DFT results

crystal, system, method, remark, IR intensity per cell summed over both in-plane directions [km/mol]
a-SiO2 with 4.1 surface OH sites per nm², "band of the bend of CH bonded to two C and Ru (mixed with the C-C stretch of CH bonded to two C and Ru; the highest in wavenumber of 4 such; 2 modes per cell) at the reacting site before the step O-H* + O-Ru(C5H5)* → (O)2Ru* + CpH (earlier: RuCp2 binds at O-H and loses Cp as CpH), slab model with a cell area of 1.5 nm²", PBEsol, "not checked against measurements; one small patch, and a learned potential made the glass; rough, from few k-points", 1.2